Calculations on interstitial nitrogen just below the silicon-terminated (10-12) surface of TaSi2 (least strongly bound atom of the N adlayer (4.9 nm⁻², 5 per cell), lowest-energy site at a depth of 2.15 to 4.3 Å, other adatoms remaining on the surface) with RPBE on rescaled rev-vdW-DF2 geometries (remark: the same calculation in rev-vdW-DF2 missed its lab check on pure metals) yield an energy relative to adsorbed N of 1.88 eV.
With rev-vdW-DF2//r2SCAN+rVV10, we obtain for the reaction HCl(g) → HCl(surface, split or whole) on tetragonal SrTiO3(001) surface with SrO termination, bare to begin with, plus 7.4 adsorbed HCl per nm² (1.21 nm² surface cell) (remark: not checked against measurements; a rebuilt layer, which a real surface needn't reach) a cumulative average reaction energy up to this coverage, starting from zero of -1.78 eV and a ΔEr averaged over the coverage interval starting at 5.0 nm⁻² and ending at this coverage of -1.30 eV.